formula, symmetry, system, method, result
Li2SeO4·H2O(001) surface, P21, terminated by H over O, DFT (r2SCAN), vertical relaxation of surface hydrogen (negative towards the centre of the slab) -1.22 angstrom
SrCa2V2O8(0001) surface, R-3, terminated by Ca over 3 O, DFT (r2SCAN), vertical relaxation of surface calcium (negative towards the centre of the slab) -0.23 angstrom